Simulation summary

Task: estimate the DFT-r2SCAN result for Ta2Sn [I4/mmm].
Answer: V/N 19.0 Å3/atom

Task: estimate the DFT-r2SCAN result for rhombohedral ScMg$_{3}$Rh$_{4}$ [#166].
Answer: unscreened plasma energy of the conduction electrons 6.04 eV, smallest principal value of unscreened ħω_p 5.81 eV, lowest plasmon energy ħω_pl 15.11 eV, negative of the ratio of the real to the imaginary part of the permittivity at 633 nm 0.33, solar absorptance of an opaque sample 36 % and luminous transmittance of a 10 nm thick film 31 %

Task: estimate the DFT-r2SCAN result for orthorhombic RbBeVSe$_{3}$ [#63].
Answer: a-axis electron effective mass 0.53 m₀, effective mass of electrons along the crystallographic c axis 13 m₀ and m$_{e}$* along b 13 m₀

Task: estimate the r²SCAN shifted to the HSE06 gap + SOC result for orthorhombic BiOF (bismuthyl fluoride) [#62].
Answer: refractive index n (λ → ∞) 2.21, optical dielectric constant 4.88, refractive index at 589 nm 2.29, birefringence in the long-wavelength limit 0.128, birefringence value (Δn) at λ = 589 nm 0.138 and Abbe no. 22
In the lab, BiOF (zavaritskite, P4/nmm) shows a refractive index of 2.213 (at 589 nm).

Task: estimate the DFT-r2SCAN result for tetragonal Ba$_{4}$Sr$_{3}$Au [#123].
Answer: calculated E$_{gap}$ with SO coupling 0.00 eV

Task: estimate the r²SCAN+rVV10 result for the Mössbauer hyperfine parameters of 119Sn in tetragonal Ga$_{2}$SnBi$_{2}$ [#139].
Answer: chemical isomer shift of tin relative to SnO$_{2}$ or CaSnO$_{3}$ 2.85 mm/s, quadrupole splitting ΔE$_{Q}$ of Sn -0.09 mm/s, principal EFG component V$_{zz}$ at the Sn site 1.03 ×10²¹ V/m² and EFG asymmetry parameter η at the Sn site 0.00

Task: estimate the DFT-r2SCAN result for IrCu2Zn [I-4m2].
Answer: Ir 5d projected DOS at the Fermi level (states/eV per Ir atom) 0.93, Cu 3d projected DOS at the Fermi level (states/eV per Cu atom) 0.19 and Zn 3d projected DOS at the Fermi level (states/eV per Zn atom) 0.018

Task: estimate the r²SCAN+rVV10 result for CsGdSe2 [R-3m].
Answer: m$_{e}$* 0.54 m₀